Computed values

Compound & Symmetry & Case & Theory & Workfunction [eV] \\
\hline
ScNi3Ga2 intermetallic & P6_3/mmc & (10-10) slab, 10.5 Å film & DFT-HSE06 & 4.39 \\